At the DD-PBE0 on HSE06 geometries level, a N(O)-Cuᵢ pair in alpha-alumina (charge +3, spin 3/2, about C1 symmetry, nucleus: Cu with 5 O at 1.91 to 1.98 Å, 1 N at 1.93 Å and 1 Al at 2.28 Å, part of the defect, 1.93 Å from the atom with the most spin) (remark: transition-metal guests' couplings missed their lab check; much of the isotropic part may be the PAW potential's error; the orbital term is left out, and may be large) shows a copper-63 isotropic hyperfine parameter of -212 MHz.